Calculated properties

* clean Si(001)-(2×1) surface with rebonded SB step edges, reaction SiH3CH3(g) → SiH2CH3* + H* (dissociative adsorption) at the two atoms of the upper terrace's last dimer (bare Si and bare Si), periodic surface cell, 4.73 nm²: r2SCAN+rVV10 (remark: not checked against measurements; a structure isn't fully relaxed; the steps were kept buckled, though a level form with spins is lower in some methods) adsorption energy before reaction (negative if bound) -0.41 eV